crystal  symmetry  theory  result
Mg2PCl  R-3m  r2SCAN+rVV10  theoretical density 2.39 g/cm3; signed distance to the hull of all other phases (positive above) 110 meV per atom; cohesive energy (E_coh) 3.36 eV per atom
CoMn(CN)3  P-1  DFT (r2SCAN)  theoretical density 3.02 g/cm3; signed distance to the hull of all other phases (positive above) 301 meV per atom; cohesive energy (E_coh) 5.50 eV per atom; DOS at EF 0.07 per eV per atom
W4Si8N16Se3  P-1  r2SCAN+rVV10  theoretical density 5.81 g/cm3; signed distance to the hull of all other phases (positive above) 15 meV per atom; cohesive energy (E_coh) 6.11 eV per atom
ScZrRuAl  F-43m  DFT-PBE  theoretical density 6.03 g/cm3; cohesive energy (E_coh) 5.61 eV per atom; DOS at EF 0.36 per eV per atom
Na3MgMnO5  Cm  DFT (r2SCAN)  theoretical density 3.48 g/cm3; signed distance to the hull of all other phases (positive above) 212 meV per atom; cohesive energy (E_coh) 4.10 eV per atom
LaRuSn2  Cmcm  DFT-PBE  theoretical density 8.31 g/cm3; cohesive energy (E_coh) 4.86 eV per atom; DOS at EF 0.64 per eV per atom
BiCdO2Cl  P2_1/m  r2SCAN+rVV10  theoretical density 6.97 g/cm3; signed distance to the hull of all other phases (positive above) -7 meV per atom; cohesive energy (E_coh) 3.61 eV per atom
Ba3Tm4O9  R3  DFT-PBEsol  theoretical density 8.00 g/cm3